DFT (LDA) run on CaZn7O8 in #156 finished: calculated maximum gap around the Fermi energy = 1.024 eV, calculated electronic gap between occupied and empty levels = 1.024 eV